{"compound": "orthorhombic Pt2Mo", "space_group": "Immm, #71", "system": "(010) face, 7.9 Å thick", "method": "PET-MAD-S 1.6 (machine-learned potential)", "surface energy γ [J/m^2]": 2.95}
{"compound": "hexagonal NiRe3", "space_group": "P63/mmc, #194", "system": "(0001) face, 6.6 Å thick", "method": "optB88-vdW", "remark": "doubtful: it includes the strain energy of another functional's geometry", "surface energy γ [J/m^2]": 3.30}